Simulation summary

Calculations on the reaction BH3(g) → BH2* + H* (dissociative adsorption; BH2 goes to the Ge atom and H to the Si atom) at two neighbouring rebonded atoms at a step's foot (bare Si and bare Ge) on Si(001)-(2×1) with SB steps having rebonded edges and H passivation away from the reaction site (lateral cell area of 4.73 nm²) with r²SCAN+rVV10 (remark: not checked against measurements) yield a reaction energy from separated reactants to product of -2.22 eV.